First-principles data

HSE gives the point defect Cu_i in ordered GeSe0.25S0.75 (P-1, no. 2) (ordered alloy) a nearest-neighbour Cu–S distance, charge state +1 of 2.31 Å and a nearest-neighbour Cu–S distance, charge state -1 of 2.30 Å.